Compound, Symmetry, Method, Result
orthorhombic TiNiRhCu, "Pmmm, orthorhombic", r2SCAN, volume 12.6 Å³/atom
Fe4Co, C2/m, r2SCAN, "electrons per atom (filled shells, Fe 3d) 6.8; band centre from the Fermi level (filled shells, Fe 3d) -2.43 eV; electrons per atom (filled shells, Co 3d) 7.7; band centre from the Fermi level (filled shells, Co 3d) -2.73 eV"
monoclinic Cs6AuCl5, "C2/m, monoclinic", r²SCAN+rVV10, calculated least direct gap with spin-orbit coupling 3.99 eV
Gd2Ir2O7, Fd-3m, r2SCAN, absorption of a small sphere in water (400 to 700 nm) 0.91 μm²/μm³; absorption of a small sphere in water (700 to 1350 nm) 12 μm²/μm³